Computed values

BiPtSc [F-43m, #216] / HSE06 + SOC / undoped conductivity over relaxation time (300 K): 0.72 ×10¹⁸ per Ω m s / undoped conductivity over relaxation time (600 K): 2.1 ×10¹⁸ per Ω m s / undoped conductivity over relaxation time (900 K): 3.9 ×10¹⁸ per Ω m s
BaBi2Nb2O9 [I4/mmm], electrons / r²SCAN + SOC / Seebeck coefficient at 300 K (doping 1e+18 per cm³): -493 μV/K / Seebeck coefficient at 300 K (doping 1e+19 per cm³): -298 μV/K / Seebeck coefficient at 300 K (doping 1e+20 per cm³): -122 μV/K / Seebeck coefficient at 300 K (doping 1e+21 per cm³): -46 μV/K
Ba4O12Ta2W [R3m, #160], at T = 600 K / r²SCAN / frequency below which heat is carried (50%): 56 cm-1 / frequency below which heat is carried (90%): 316 cm-1
CuGa2AsTe2 [I-4m2] / r²SCAN+rVV10 / mean linear thermal expansion (1000 K): 8.6 ppm/K / mean linear thermal expansion (1300 K): 8.6 ppm/K
AlMgS7Y3 [P6_3, #173], holes / r²SCAN + SOC / Seebeck coefficient at 900 K (doping 1e+18 per cm³): 686 μV/K / Seebeck coefficient at 900 K (doping 1e+19 per cm³): 488 μV/K / Seebeck coefficient at 900 K (doping 1e+20 per cm³): 294 μV/K / Seebeck coefficient at 900 K (doping 1e+21 per cm³): 117 μV/K
Al2BiS4 [P4/nnc, #126], at T = 600 K / r²SCAN / lattice thermal conductivity within one 100 nm grain (a): 1.3 W/(m K) / lattice thermal conductivity within one 100 nm grain (b): 1.3 W/(m K) / lattice thermal conductivity within one 100 nm grain (c): 3.2 W/(m K)
spinel Sn3N4 [Fd-3m], holes / HSE06 + SOC / Seebeck coefficient at 300 K (doping 1e+18 per cm³): 828 μV/K / Seebeck coefficient at 300 K (doping 1e+19 per cm³): 630 μV/K / Seebeck coefficient at 300 K (doping 1e+20 per cm³): 432 μV/K / Seebeck coefficient at 300 K (doping 1e+21 per cm³): 235 μV/K
CsGdTe4 [P4/nbm] / r²SCAN+rVV10 and PBEsol / highest polar longitudinal frequency: 168 cm-1
Ba2Hf2O7Sr [I4/mmm, #139] / r²SCAN / highest polar longitudinal frequency: 771 cm-1
Br2Fe2O5Sr3 [I4/mmm, #139], at T = 300 K / r²SCAN+U+rVV10 / frequency below which heat is carried in 100 nm grains (50%): 89 cm-1 / frequency below which heat is carried in 100 nm grains (90%): 329 cm-1
Ba3ZnON2 [P4/mmm], holes / r²SCAN + SOC (remark: The undoped crystal's own electrons and holes change the coefficient by 10 μV/K or more up to 10¹⁸ per cm³ at 600 K and up to 10¹⁹ at 900 K, and the second set's often at heavier doping and lower temperature too. Those values, of which some even have their sign reversed, hang on the gap, and on giving electrons and holes the same relaxation time. r2SCAN usually makes a gap too narrow. HSE06 gives these bands a gap of 1.21 eV) / highest power factor over relaxation time (300 K): 22 ×10¹⁰ W/(m K² s) / highest power factor over relaxation time (600 K): 58 ×10¹⁰ W/(m K² s) / highest power factor over relaxation time (900 K): 83 ×10¹⁰ W/(m K² s)
Au3Bi4La3 [I-43d, #220], Au 4f core level, reference: gold, in space group 225 / r²SCAN / binding energy from the valence band top: 84.60 eV / binding energy shift: 0.60 eV / initial state part of the shift: 0.42 eV / screening part of the shift: 0.18 eV
Y2Zn17 [R-3m, #166] / r²SCAN / rms displacement at 298 K (Y, c): 0.079 Å / rms displacement at 298 K (Y, perpendicular to c): 0.078 Å / rms displacement at 298 K (Zn, c): 0.090 Å / rms displacement at 298 K (Zn, perpendicular to c): 0.097 Å
AsFMnSr [P4/nmm, #129] / r²SCAN (remark: without LO-TO splitting) / highest zone-center phonon frequency: 293 cm-1
BiCaNSr2 [P4/mmm, #123], at T = 600 K / r²SCAN+rVV10 / lattice thermal conductivity within one 100 nm grain (a): 1.4 W/(m K) / lattice thermal conductivity within one 100 nm grain (b): 1.4 W/(m K) / lattice thermal conductivity within one 100 nm grain (c): 1.6 W/(m K)
HgCd2Se2S [Cmc21] / r²SCAN+rVV10 and r²SCAN / mean electronic permittivity: 7.28
Ge4O9Sn [C2, #5], electrons / HSE06 + SOC / Seebeck coefficient at 600 K (doping 1e+18 per cm³): -738 μV/K / Seebeck coefficient at 600 K (doping 1e+19 per cm³): -540 μV/K / Seebeck coefficient at 600 K (doping 1e+20 per cm³): -345 μV/K / Seebeck coefficient at 600 K (doping 1e+21 per cm³): -163 μV/K
BS3Sn [P2_1/c, #14], holes / r²SCAN + SOC / Seebeck coefficient at 600 K (doping 1e+18 per cm³): 745 μV/K / Seebeck coefficient at 600 K (doping 1e+19 per cm³): 547 μV/K / Seebeck coefficient at 600 K (doping 1e+20 per cm³): 349 μV/K / Seebeck coefficient at 600 K (doping 1e+21 per cm³): 156 μV/K
BiInTe [Pnma, #62], electrons / HSE06 + SOC / highest power factor over relaxation time (with a coefficient of at least 100 microvolt per K, 300 K): 5.3 ×10¹⁰ W/(m K² s)
Cr2N6Sr5 [C2/c, #15], at T = 300 K / r²SCAN / frequency below which heat is carried in 100 nm grains (50%): 71 cm-1 / frequency below which heat is carried in 100 nm grains (90%): 202 cm-1
MoO2Te [P-1, #2], at T = 600 K / r²SCAN+U / frequency below which heat is carried (50%): 78 cm-1 / frequency below which heat is carried (90%): 222 cm-1
CoMnNd2O6 [P2_1/c, #14], at T = 300 K / r²SCAN+U / frequency below which heat is carried (50%): 55 cm-1 / frequency below which heat is carried (90%): 188 cm-1
BaCuS3Sc [Cmcm, #63] / r²SCAN + SOC (remark: The undoped crystal's own electrons and holes change the coefficient by 10 μV/K or more up to 10¹⁸ per cm³ at 900 K, and the second set's often at heavier doping and lower temperature too. Those values hang on the gap, and on giving electrons and holes the same relaxation time. r2SCAN usually makes a gap too narrow. HSE06 gives these bands a gap of 1.76 eV) / undoped conductivity over relaxation time (600 K): 0.00015 ×10¹⁸ per Ω m s / undoped conductivity over relaxation time (900 K): 0.0091 ×10¹⁸ per Ω m s
Ba2O8Si3 [P2_1, #4], at T = 600 K / r²SCAN / median free path (heat carriers): 5.1 nm / median speed (heat carriers): 2.3 km/s / median lifetime (heat carriers): 2.0 ps